Calculated properties

With TPSS, we obtain for Ga2Al2Pd2Sc3 (Pm) a theoretical band gap of 0.00 eV. Calculations on Sc2Hf2CoIrCu2 (P-4m2) with BEEF-vdW yield a theoretical band gap of 0.00 eV.